Simulation summary

According to PBEsol ΔSCF on r2SCAN+rVV10 geometries, a surface O atom (bonded to 2 Si, and to Zr of the adsorbate; 1.3 Å below the adsorbate-free surface's top heavy atom) beside reacted Zr(NMe2)4 (split into C6H18FN3Zr (with F from the slab, on O and Si) and C2H6N (on Si)) on α-cristobalite SiO2(101) with 4.9 F per nm² (coverage 0.61 per nm²) (remark: its lab check passed, but had no case like this; other products may be lower) has an O 1s core ionization energy (relative to the vacuum level of the surface with no adsorbate, calibrated using one experimental peak) of 538.70 eV and a ΔEB(O 1s) relative to the substrate line of -0.23 eV. At the HSE06 ΔSCF on r2SCAN+rVV10 geometries level, an O atom (bonded to H and O, and to Zn of the surface; donating an H bond to O; one of 2 alike) of intact adsorbed H2O2 on hydroxylated wurtzite ZnO(0001), with 5.6 bridging OH per nm² (coverage 0.92 per nm²) (remark: the slab has an unscreened polarization field; the slab's own field lowers the top's lines by roughly 0.2 eV against the substrate's; at best metastable, as a reacted form is lower; a bond of the surface opens; less sure, as electrons probably drifted into a level that the hole pulls down) shows an O 1s core ionization energy (relative to the vacuum level of the surface with no adsorbate, calibrated using one experimental peak) of 535.90 eV and a ΔEB(O 1s) relative to the substrate line of 2.78 eV.